{"compound": "O vacancy close to the Al₀.₂₅Ga₀.₇₅N(0001)/Al₂O₃ interface", "system": "depth 3.0 Å in a-Al₂O₃ from interface 1 with the Ga face (0001) of Al₀.₂₅Ga₀.₇₅N, site with 4 Al neighbours", "method": "HISS", "remark": "one site in one model; shallow levels aren't counted; a lower structure may be missing", "charge state with minimum formation energy at the Al₀.₂₅Ga₀.₇₅N VBM [e]": 2, "stable charge state for the Fermi level at the Al₀.₂₅Ga₀.₇₅N conduction band minimum [e]": 0.00}